First-principles data

Task: estimate the DFT-LDA result for BSe [P63/mmc].
Answer: polycrystalline P-wave velocity 6.351 km s⁻¹, vt (polycrystal) 3.939 km s⁻¹ and elastic Debye temperature θD 544.3 K

Task: estimate the HSE06 hybrid DFT result for CuSn₂ [No. 225].
Answer: polycrystalline P-wave velocity 3.332 km s⁻¹, vt (polycrystal) 1.266 km s⁻¹ and elastic Debye temperature θD 151.6 K

Q: What does r2SCAN meta-GGA give for PbHg₃Te₄ [No. 215]?
A: The polycrystalline P-wave velocity is 2.361 km s⁻¹, the vt (polycrystal) is 0.676 km s⁻¹ and the elastic Debye temperature θD is 67.85 K.

Q: What does PET-OMAD-S (machine-learned potential) give for Al₅P₂AsSb₂ [No. 8]?
A: The polycrystalline P-wave velocity is 5.594 km s⁻¹, the vt (polycrystal) is 3.123 km s⁻¹ and the elastic Debye temperature θD is 358.9 K.